First-principles data

formula & case & functional & remark & result \\
\hline
bare Mo(110) & ordered monolayer of the phosphonic acid C6H7O3P (R-PO(OH)2 → RPO3* + H2, R = phenyl), 4.77 molecules per nm², 2 per cell & rev-vdW-DF2 & - & average number of bonds to the surface 5 per molecule; average O–Mo bond length (molecule–surface) 2.25 Å \\
bare Au(111) surface & ordered monolayer of the thiol C6HF5S (R-SH → RS* + ½ H2, R = pentafluorophenyl), molecular coverage 3.43 nm⁻², 2 per periodic cell & rev-vdW-DF2 & without the metal adatoms that real thiolates bind; without the herringbone reconstruction & average number of bonds to the surface 2 per molecule; average S–Au bond length (molecule–surface) 2.50 Å \\